{"compound": "ordered MoSe0.5Te1.5", "space_group": "No. 156", "system": "uniaxially strained by +0.5% along [11-20]", "method": "LDA", "strain energy per atom [meV per atom]": 0.249, "σ (uniaxial, tension positive) [GPa]": 0.678}
{"compound": "TiPO4 (titanium(III) phosphate)", "space_group": "No. 63", "system": "under biaxial strain of -0.5% in the (010) plane", "method": "PBEsol", "strain energy per atom [meV per atom]": 0.551, "mean in-plane stress σ∥ (positive = tensile) [GPa]": -1.334}
{"compound": "tetragonal magnesium fluoride", "system": "under biaxial strain of -1% in the (001) plane", "method": "PBEsol", "strain energy per atom [meV per atom]": 1.690, "mean in-plane stress σ∥ (positive = tensile) [GPa]": -1.942}
{"compound": "rubidium palladium telluride (Rb2PdTe2)", "space_group": "No. 71", "system": "under biaxial strain of +1.5% in the (001) plane", "method": "PBE", "strain energy per atom [meV per atom]": 2.746, "mean in-plane stress σ∥ (positive = tensile) [GPa]": 0.774}
{"compound": "cobalt nickel silicide (CoNiSi4)", "space_group": "No. 166", "system": "under biaxial strain of +2% in the (10-10) plane, other dimensions fixed", "method": "CHGNet 0.3.0 (machine-learned potential)", "strain energy per atom [meV per atom]": 7.951, "mean in-plane stress σ∥ (positive = tensile) [GPa]": 5.232}
{"compound": "ZrO2 (zirconium dioxide)", "space_group": "No. 137", "system": "uniaxially strained by -0.8% along [100]", "method": "PET-OMAD-S (machine-learned potential)", "strain energy per atom [meV per atom]": 0.559, "σ (uniaxial, tension positive) [GPa]": -1.986}
{"compound": "strontium hafnium titanium oxide (Sr3HfTi2O9)", "space_group": "No. 123", "system": "under biaxial strain of -0.8% in the (110) plane", "method": "MACE-MPA-0+D3(BJ) (machine-learned potential)", "strain energy per atom [meV per atom]": 1.839, "mean in-plane stress σ∥ (positive = tensile) [GPa]": -2.935}
{"compound": "titanium niobium vanadium oxide (Ti2NbVO8)", "space_group": "No. 8", "system": "under biaxial strain of +1% in the (001) plane", "method": "PET-OMat-S+D3(BJ) (machine-learned potential)", "strain energy per atom [meV per atom]": 2.541, "mean in-plane stress σ∥ (positive = tensile) [GPa]": 3.170}